Simulation summary

Q: What does PET-OMAD-S (machine-learned potential) give for intermetallic CuAl4 (I4/mmm, no. 139)?
A: The volume is 14.9 Å³/atom.

Q: What does r2SCAN+D3(BJ) give for HfSeTe (P3m1, no. 156) (under biaxial strain of +3% in the (0001) plane)?
A: The strain normal to the (0001) plane is -1.445 %.

Q: What does LDA give for W (P6/mmm)?
A: The density of states within about 0.2 eV of the Fermi level is 1.279 states/eV per atom and the mean Fermi velocity is 3.784 10⁵ m/s.

Task: estimate the DD-r2SCANH result for Rb2TeBr4I2 (C2/m, no. 12).
Answer: calculated smallest direct gap 3.339 eV

Task: estimate the PBEsol result for Ba4Se3Te (Pmmm).
Answer: energy of formation -1.99 eV/atom

Q: What does PBEsol on HSE06 bands + SOC give for half-Heusler SnPdHf?
A: The electron mobility at 300 K (mean over directions) is 225.6 cm²/(V s) and the hole mobility at 300 K (mean over directions) is 115.6 cm²/(V s).

Task: estimate the LDA result for Ti2GeSSe5 (P3m1, no. 156).
Answer: density of states within about 0.2 eV of the Fermi level 0.267 states/eV per atom

Q: What does DSH give for ordered Zn0.5Cd1.5OS (C2, no. 5)?
A: The calculated band gap is 1.96 eV.

Task: estimate the HISS result for Sn2Ge3C (P3m1, no. 156) (under biaxial strain of +2.4% in the (10-10) plane).
Answer: energy relative to the unstrained cell 14.10 meV/atom and mean in-plane stress, positive in tension 4.188 GPa

Task: estimate the r²SCAN result for intermetallic Au2AgCu2Sn (P-4m2, no. 115).
Answer: density 10.81 g/cm³, mean distance to the nearest neighbour 2.711 Å, lattice constant a 3.903 Å, lattice constant c 7.538 Å and mean distance from the Cu site to its 10 nearest neighbours 2.943 Å

Task: estimate the HSE12 result for ordered Cs0.5Rb0.5LiS (P4mm, no. 99).
Answer: calculated band gap 4.04 eV

Experimentally, unstrained GaSb (sphalerite, F-43m) has a band gap of 0.72 eV (at Γ).
Q: What does r²SCAN give for GaSb (gallium antimonide) ([001]–[110] shear strain: +2.4%)?
A: The calculated band gap is 0.32 eV.

Task: estimate the PBEsol result for intermetallic V3Re5 (P4/mmm, no. 123).
Answer: energy of formation -0.21 eV/atom

Task: estimate the LDA result for intermetallic Ti5CuAl4 (P4/mmm, no. 123).
Answer: calculated band gap 0.00 eV

Task: estimate the HSE06 result for Ga3InAs3N (Pm, no. 6).
Answer: energy of formation -0.30 eV/atom

Task: estimate the SevenNet-l3i5 (machine-learned potential) result for intermetallic TaIrRhNi (Pmmm, no. 47).
Answer: lowest optical phonon at the zone centre (negative if imaginary) 84.78 cm⁻¹